Within r²SCAN+rVV10, the Rh(111)/ThO2(110) interface is found to have a spacing of 2.39 Å.
Pmn21 Cu2ZnSiS4(010) on C2/c Bi2Se3O10(110) was studied in r²SCAN+rVV10 with HSE06 band edges, where its valence offset (film less substrate) equals 3.00 eV.
hexagonal NdGa2(10-11)/cubic BAs(110) was studied in r²SCAN+rVV10 with HSE06 band edges (remark: this method failed a lab check: a barrier's change between two metals on one substrate; 4f levels left out), where its electron barrier equals 1.44 eV and its hole barrier equals 0.32 eV.
Pn-3m SiC2N4(100) on Fm-3m CaO(100) was studied in r²SCAN+rVV10, where its work of separation equals 1.41 J/m², its shortest distance across equals 1.66 Å and its interface dipole equals 4.06 eV.
the YGa0.25Lu0.75O3/LaAl0.75Lu0.25O3 heterojunction (substrate: YGa0.25Lu0.75O3(001)) was studied in a dielectric-dependent hybrid+SOC, where its hole barrier from the first layer into the second equals 0.151 eV, its calculated first layer's gap equals 5.910 eV and its calculated second layer's gap equals 6.086 eV.
the KNbO3/KTa0.75Nb0.25O3 heterojunction (substrate: La0.5Bi0.5Sc0.75In0.25O3(001)) was studied in a dielectric-dependent hybrid+SOC (remark: this method failed a lab check: barrier for electrons), where its electron barrier from the first layer into the second equals 0.393 eV.
Within HSE06+SOC, the Al0.0625Ga0.9375As0.1875Sb0.8125/AlGaSb (37.5% Al) heterojunction (substrate: InAs(001)) is found to have an electron barrier from the first layer into the second of 0.498 eV, a hole barrier from the first layer into the second of 0.066 eV, a calculated first layer's gap of 0.500 eV and a calculated second layer's gap of 1.064 eV.
Within r²SCAN with HSE06 band edges, crystalline V3Ti on an amorphous ZrO2 substrate (remark: a learned potential made the glass; doubtful) is found to have a hole barrier of 4.17 eV.
a NiSi2 contact to O-terminated diamond(110) was studied in r²SCAN with HSE06 band edges (remark: this method failed its lab check), where its electron barrier equals 3.20 eV and its hole barrier equals 2.10 eV.
crystalline HfVN2 on an amorphous HfO2 substrate, with 2 interfacial O atoms per nm² was studied in r²SCAN with HSE06 band edges (remark: a learned potential made the glass; doubtful), where its hole barrier equals 4.228 eV.
cubic PrHg(110) deposited on orthorhombic AgCuS(010) was studied in r²SCAN+rVV10 (remark: this method failed a lab check: work of separation), where its work of separation equals 1.83 J/m².
the Rh(111)/Y2SiO5(001) interface was studied in r²SCAN+rVV10 with HSE06 band edges, where its electron barrier equals 3.70 eV.
GaN with an amorphous Al0.5Y0.5O0.91N0.39 overlayer was studied in r²SCAN with hybrid band edges (remark: a learned potential made the glass), where its hole barrier equals -0.107 eV.
Pm-3m TiRe(100) on R-3m LaCuO2(01-12) was studied in r²SCAN+rVV10 (remark: this method failed a lab check: work of separation), where its work of separation equals 2.41 J/m².
CuPd(110) on Al2O3(100) (β-gallia structure) was studied in r²SCAN+rVV10 (remark: this method failed a lab check: a work of adhesion's change between two substrates), where its work of separation equals 0.79 J/m², its work of adhesion (at most twice the metal's surface energy) equals 0.79 J/m² and its contact angle equals 126 degrees.
monoclinic Pd7Se2(001) deposited on cubic GaAs(110) was studied in r²SCAN+rVV10, where its shortest distance across equals 2.40 Å and its interface dipole equals 0.27 eV.